When BiZnO2Cl (P21/m) is calculated with r2SCAN+rVV10, the formation energy is -1.5 eV per atom.
When Sr4V4O11 (No. 6) is calculated with DFT (r2SCAN), the average volume per atom is 12 Å³/atom.